First-principles data

At the PBEsol+D3 level, Ca4AsSbO in I4mm shows a hole effective mass (harmonic mean over directions) of 0.275 mₑ, a shear modulus (VRH average) of 38.62 GPa, an E_Hill of 94.12 GPa, a single-crystal elastic constant C11 of 128.1 GPa and a single-crystal elastic constant C12 of 28.20 GPa.